KHoBeF6 (P21/m), Be(1s) photoemission peak, reference: beryllium, in space group 194 / r²SCAN / binding energy from the valence band top: 110.23 eV / binding energy shift: -1.57 eV / initial state part of the shift: -5.43 eV / screening part of the shift: 3.86 eV
cubic GeTe, Te(3d) photoemission peak, reference: NiTe2, in space group 164 / r²SCAN / binding energy from the valence band top: 572.77 eV / binding energy shift: 0.15 eV / initial state part of the shift: -0.22 eV / screening part of the shift: 0.37 eV